crystal & system & method & remark & core-level Ru 3d5/2 binding energy (from the Fermi level, calibrated to one measured line) [eV] \\
\hline
bare RuAl(110) surface & surface Ru atom (bonded to 6 Al and 4 Ru, and to C of the adsorbate; level with the adsorbate-free surface's top heavy atom) beside reacted hexafluorobutadiene (split into 3 × F (on Al and Ru) and C4F3 (on Al and Ru)), surface concentration Γ = 1.00 nm⁻² & RPBE ΔSCF on r2SCAN+rVV10 geometries & its lab check passed, but had no case like this; its calibration, in a metal, may not carry over; other products may be lower & 279.20 \\